Computed values

DFT (PBEsol) run on α-cristobalite SiO2(101) surface with 4.9 single silanol groups per nm², band of the antisymmetric C-H stretch of CH3 bonded to N (the higher in wavenumber of 2 such; 5 modes per cell) at the reacting site after the step O-SiMe3* + Sn(NMe2)4 → O-Sn(NMe2)3* + SiMe3(NMe2) (earlier: SiMe3(NMe2) binds at O-H and loses NMe2 as HNMe2), 1.6 nm² supercell (remark: not checked against measurements; the product may have lower forms) finished: IR intensity per cell with the field normal to the surface = 8.8 km/mol